Simulation summary

Within DFT-r2SCAN, TaHfSrKN4 (P2/m, monoclinic) is found to have a volumetric mass density of 7.99 g cm⁻³, a signed distance to the hull of all other phases (positive above) of 88 meV per atom and a cohesive energy (E_coh) of 5.82 eV atom⁻¹.
Within DFT-r2SCAN, the (411) surface of PtCd4 (Im-3m) is found to have a surface energy σ of 0.93 J m-2.
ilmenite-type zinc metagermanate was studied in r²SCAN+rVV10, where its volumetric mass density equals 6.29 g cm⁻³, its signed distance to the hull of all other phases (positive above) equals 13 meV per atom and its cohesive energy (E_coh) equals 4.65 eV atom⁻¹.
Within DFT-r2SCAN, a hydrogen interstitial in InZn5Te6 (R3m, rhombohedral) is found to have a binding energy of an extra hydrogen atom to the host lattice of -0.14 eV, a partial atomic volume of a single added H atom of 12.1 Å³ and a net spin moment change of the simulation cell after inserting one hydrogen atom of 0.00 μB.